DFT results

C11H20N2O3 (P1, no. 1) was studied in r2SCAN+rVV10, where its hole eff. mass (b direction) equals 2.2 m_e and its hole effective mass at 5° from the normal to the bc plane equals 40 m_e.
Within DFT-r2SCAN, Zr2Nb (C2/m, no. 12) is found to have an average QTAIM charge of Zr of 0.55 e and an average QTAIM charge of Nb of -1.09 e.
Within DFT-r2SCAN, SrOsF6 (P-1, no. 2) is found to have a cell volume per atom of 13.0 Å3/atom.
Within DFT-r2SCAN, CsTl2InF6 (R-3m, no. 166) is found to have a per-atom electron population of the occupied Cs(5p) states of 5.9, a normalized first moment of the occupied Cs 5p projected density of states about the VBM of -5.40 eV, a per-atom electron population of the occupied Tl(6s) states of 1.8, a normalized first moment of the occupied Tl 6s projected density of states about the VBM of -1.75 eV, a per-atom electron population of the occupied Tl(6p) states of 0.4 and a normalized first moment of the occupied Tl 6p projected density of states about the VBM of -2.10 eV.
Ba2CeNbO6 (I4/m, no. 87) was studied in r2SCAN+U, where its per-atom electron population of the occupied Nb(4d) states equals 2.5, its normalized first moment of the occupied Nb 4d projected density of states about the VBM equals -6.09 eV, its per-atom electron population of the occupied O(2p) states equals 5.0 and its normalized first moment of the occupied O 2p projected density of states about the VBM equals -4.55 eV.
C20H10Cl2N2O2 (P-1, no. 2) was studied in r2SCAN+rVV10, where its per-atom electron population of the occupied N(2p) states equals 3.5, its normalized first moment of the occupied N 2p projected density of states about the VBM equals -6.64 eV, its per-atom electron population of the occupied Cl(3p) states equals 5.1 and its normalized first moment of the occupied Cl 3p projected density of states about the VBM equals -3.84 eV.
Cu2NiAsO6 (C2/c) was studied in r2SCAN+U, where its As–O nearest-neighbor distance equals 1.72 Å, its Ni–O nearest-neighbor distance equals 1.87 Å and its Cu–O nearest-neighbor distance equals 1.93 Å.
Within r2SCAN+rVV10, C9H10N4O4 (P-1, no. 2) is found to have an E_above_hull of 462 meV/atom, a cohesion energy of 4.66 eV atom⁻¹ and a density of 1.59 g cm⁻³.
Cs2TlBiF6 (Fm-3m, no. 225) was studied in r2SCAN shifted to the HSE06 gap with spin–orbit coupling, where its n(0) equals 1.72, its ε∞ equals 2.95, its 589 nm refractive index equals 1.78, its Abbe number equals 13, its direct absorption edge (α = 1 μm⁻¹) equals 2.83 eV and its calculated absorption onset relative to the band gap equals 0.06 eV.
Within DFT-r2SCAN, YScNiRh (F-43m) is found to have a per-atom electron population of the occupied Y(4d) states of 2.3, an Y 4d-band center vs. EF (occupied states) of -2.55 eV, a per-atom electron population of the occupied Sc(3d) states of 1.7, a Sc 3d-band center vs. EF (occupied states) of -2.24 eV, a per-atom electron population of the occupied Ni(3d) states of 8.9 and a Ni 3d-band center vs. EF (occupied states) of -1.82 eV.
Within r2SCAN+rVV10, RbSnCl2F (P2_1/m, no. 11) is found to have an electron density-of-states effective mass of 0.82 m_e, an electron effective density of states (Nc) at 300 K of 1.9e+19 cm^-3, a gap to the next-higher conduction band of 0.51 eV, a hole effective mass mp* of 1.7 m_e, a valence-band density-of-states effective mass of 3.7 m_e and a valence band effective density of states Nv at 300 K of 1.8e+20 cm^-3.
Within DFT-r2SCAN, cubic BaPbO3 (Pm-3m, no. 221) is found to have a per-atom electron population of the occupied O(2p) states of 5.1 and an O 2p-band center vs. EF (occupied states) of -1.49 eV.
LaGeSi (I-4m2, no. 119) was studied in DFT-r2SCAN, where its absorption cross section per particle volume (C_abs/V) for a small sphere immersed in water, 400 to 700 nm equals 18 μm²/μm³ and its absorption cross section per particle volume (C_abs/V) for a small sphere immersed in water, 700 to 1350 nm equals 4.5 μm²/μm³.
Within DFT-r2SCAN, Hf3Ir2CuAl3 (P-62m, no. 189) is found to have a real permittivity ε′ at 633 nm of -2.1 and an ε2 at 633 nm of 26.
Cs2UCl6 (P-3m1, no. 164) was studied in r2SCAN+U, where its average volume of cesium atoms by Bader partitioning equals 38.9 Å3, its average volume of uranium atoms by Bader partitioning equals 18.8 Å3 and its average volume of chlorine atoms by Bader partitioning equals 34.0 Å3.
Ba3ZnGe2O8 (P-3m1) was studied in DFT-r2SCAN, where its Ge–O nearest-neighbor distance equals 1.72 Å, its Zn–O nearest-neighbor distance equals 2.14 Å and its Ba–O nearest-neighbor distance equals 2.48 Å.
Within DFT-r2SCAN, ScNi2Ge2 (P4/nmm, no. 129) is found to have a reflectivity for light of wavelength 450 nm of 49 %, a reflectivity for light of wavelength 550 nm of 46 %, a reflectivity for light of wavelength 633 nm of 49 % and a reflectivity for light of wavelength 650 nm of 49 %.
Within r2SCAN+U, Ba2NiO4 (I4/mmm) is found to have an average volume of barium atoms by Bader partitioning of 22.5 Å3, an average volume of nickel atoms by Bader partitioning of 7.4 Å3 and an average volume of oxygen atoms by Bader partitioning of 12.8 Å3.
Within r2SCAN+rVV10, Mo2TeSe3 (Pm) is found to have a density of states at the Fermi energy including spin-orbit interaction of 0.12 per eV per atom.
Rb2Ca2BiAs (P4mm, no. 99) was studied in r2SCAN+rVV10, where its in-plane electron effective mass m*ab equals 0.21 m_e and its effective mass of electrons along the crystallographic c axis equals 0.27 m_e.
LiTi2CoIr2Al2 (P-4m2, no. 115) was studied in DFT-r2SCAN, where its cell volume per atom equals 13.7 Å3/atom.
Rb2PtBr2F4 (I4/mmm, no. 139) was studied in DFT-HSE06, where its calculated Eg equals 2.75 eV.
Ca2Au2Ga (Immm, no. 71) was studied in DFT-r2SCAN, where its real permittivity ε′ at 633 nm equals -15 and its ε2 at 633 nm equals 8.1.
Within r2SCAN with spin–orbit coupling, ordered Cs0.5K1.5TlCl3 (C2/m, no. 12) is found to have an energy separation of the spin-split valence bands of 0.00 meV, a spin-splitting parameter α of the valence band of 0.00 eV Å, a SOC-induced conduction-band spin splitting of 0.00 meV and a spin-splitting coefficient αCB of 0.00 eV Å.